DFT-PBEsol run on NiRu₃Co₄ [P4̄m2] finished: cell parameter a = 3.558 Å, c-axis lattice parameter = 7.210 Å, ρ_calc = 10.87 g cm⁻³, average nearest-neighbor distance ⟨dNN⟩ = 2.513 Å, mean interatomic distance between ruthenium and its 12 nearest neighbouring atoms = 2.532 Å
DFT-HSE06 run on orthorhombic lanthanum tantalate, Pd substitutional on Ta, 25% Pd (remark: doubtful: the cells may be in different spin or electronic states, so their differences needn't come from the stated change) finished: theoretical widest gap in the density of states around EF = 2.094 eV, theoretical ε(lowest unoccupied) − ε(highest occupied) = 2.094 eV, largest single-site spin moment (m_max) = 0.774 μ_B
N12-SX run on ordered Hf₀.₂₅Zr₀.₇₅S₂, two-dimensional structure finished: theoretical widest gap in the density of states around EF = 2.102 eV, theoretical ε(lowest unoccupied) − ε(highest occupied) = 2.102 eV
DFT-r2SCAN run on Ag₃Pt₂ [P2/m], neutral C interstitial, 40-atom cell finished: mean density of states in a window of roughly ±0.4 eV centred on EF = 0.387 states/eV per atom